Within G0W0@ωB97X-D3(BJ)//ωB97X-D3(BJ), gaseous Ga(tBu)2 (name: bis(tert-butyl)gallium) (remark: not checked against measurements) is found to have a binding energy of occupied level 13 (counted from the highest, with levels of like energy grouped) of 15.9 eV, a binding energy of occupied level 14 (counted from the highest, with levels of like energy grouped) of 17.8 eV, a binding energy of occupied level 15 (counted from the highest, with levels of like energy grouped) of 18.0 eV, a binding energy of occupied level 16 (counted from the highest, with levels of like energy grouped) of 22.1 eV, a binding energy of occupied level 17 (counted from the highest, with levels of like energy grouped) of 25.0 eV and a binding energy of occupied level 18 (counted from the highest, with levels of like energy grouped) of 25.2 eV. gaseous Ru(O2CH) (name: (formato)ruthenium) was studied in G0W0@ωB97X-D3(BJ)//ωB97X-D3(BJ) (remark: not checked against measurements), where its binding energy of occupied level 13 (counted from the highest, with levels of like energy grouped) equals 29.6 eV and its binding energy of occupied level 14 (counted from the highest, with levels of like energy grouped) equals 32.5 eV.